[HSE06 hybrid DFT] V_N near the SiO2/Al0.25Ga0.75N interface on the polar faces of Al0.25Ga0.75N, in Al0.25Ga0.75N, 1.3 Å from the metal-polar Al0.25Ga0.75N(0001)/SiO2 interface (no. 1) (remark: one site in one model; shallow levels aren't counted; the defect moves or rebonds away from this site): stable charge with the Fermi level at the VBM of Al0.25Ga0.75N = 3 e
[HSE06 hybrid DFT] Ga vacancy near the Si3N4 interface on both polar faces of Al0.25Ga0.75N, depth 3.9 Å in Al0.25Ga0.75N, interface 2 = N-polar (000-1) Al0.25Ga0.75N meeting Si3N4, 4 N nearest neighbours (remark: one site in one model; shallow levels aren't counted; a nearby site is lower; a lower state of another sort isn't counted; the defect moves or rebonds away from this site): stable charge with the Fermi level at the VBM of Al0.25Ga0.75N = 4 e, stable charge with the Fermi level at the CBM of Al0.25Ga0.75N = -3 e
[r2SCAN meta-GGA] N at the O site near the Al0.25Ga0.75N(0001) interface with Al2O3 on top, amorphous Al2O3 on Al0.25Ga0.75N(0001) (Ga face), interface no. 1, 4.7 Å from the interface into the Al2O3, site with 3 Al nearest neighbours (remark: one site in one model; shallow levels aren't counted; includes a wider rearrangement of the stack): stable charge with the Fermi level at the VBM of Al0.25Ga0.75N = 2 e, stable charge with the Fermi level at the CBM of Al0.25Ga0.75N = -1 e